r2SCAN meta-GGA gives Na2HgSn (P63/mmc) a volume per atom of 27 Å³/atom.
r2SCAN+rVV10 predicts that hexagonal LiY3SiSe6S (#173) has a density ρ of 5.04 g/cm^3, a formation energy ΔEcp relative to the most competing phases of 4 meV per atom and a cohesion energy of 4.96 eV/atom.
r2SCAN, of the electrons alone, at long wavelengths predicts that monoclinic NaCaBO3 (#12) has a refractive index of 1.643 and a birefringence of 0.073.
PBEsol, Reuss's bound at 300 K predicts that HfTiC2 (R-3m) has a PBEsol Reuss bulk modulus KR at 300 K of 246 GPa.
DFT-LDA gives KAu2Zn3 (P6/mmm) a net spin moment of 0.0 Bohr magnetons per atom.
r2SCAN+D4 predicts that rhombohedral As8O13 (#166) has a density ρ of 3.99 g/cm^3 and a formation energy ΔEcp relative to the most competing phases of 28 meV per atom.
HSE06 hybrid DFT predicts that rhombohedral BaPoO3 (#161) has a computed direct band gap of 3.36 eV and a density ρ of 7.41 g/cm^3.
r2SCAN meta-GGA gives cubic Nb12Ge3Sb (#202) a logarithmic moment ω_log of the Eliashberg spectral function at the r2SCAN level of 17.0 meV, a r2SCAN London penetration depth λL in the clean limit of 103 nm, a ξ0 (clean limit, r2SCAN) of 4 nm, a superconducting gap variation over the Fermi surface (r2SCAN) of 32 % and a twice the first moment of the Eliashberg function α²F(ω) in r2SCAN of 548 meV².